{"compound": "Al2Pd", "space_group": "I4/mmm, #139", "method": "optPBE-vdW", "E_form [eV/atom]": -0.6}
{"compound": "YScCS", "space_group": "P63mc", "method": "mBEEF", "calculated energy band gap [eV]": 0.4}
{"compound": "AlAsIn2P2", "space_group": "Cm, #8", "method": "TASK", "calculated lowest direct band-gap energy E_dir [eV]": 2.040}
{"compound": "HfVSi2C4", "space_group": "P3m1", "method": "PBEsol+DMFT", "largest local d moment surviving at long times in the paramagnet [Bohr magnetons]": 0.111, "maximum instantaneous local moment of a d shell [Bohr magnetons]": 1.662, "ratio of the quasiparticle effective mass to the band mass": 1.099}
{"compound": "ordered MoTa0.5Nb0.5C2", "space_group": "Pmmm, #47", "method": "PBEsol", "lowest optical-branch frequency at the BZ center (negative for an imaginary mode) [cm^-1]": 74.49}
{"compound": "AlLa2Y", "space_group": "P4mm, #99", "method": "rMS-RPBEl", "cell volume per atom [Å³/atom]": 31}
{"compound": "BiInNa2Se4", "space_group": "P2/m, #10", "method": "SevenNet-0 (machine-learned potential)", "VRH shear modulus G [GPa]": 16.06, "VRH-averaged elastic modulus E [GPa]": 41.67, "polycrystalline Poisson's ratio ν (Hill average)": 0.297, "v_L (polycrystal) [km s⁻¹]": 3.212, "transverse acoustic velocity v_T in polycrystalline form [km s⁻¹]": 1.726, "θ_D^el [K]": 192.7}
{"compound": "BGaTi", "space_group": "P-6m2, #187", "method": "PBEsol", "E_form [eV/atom]": -0.3}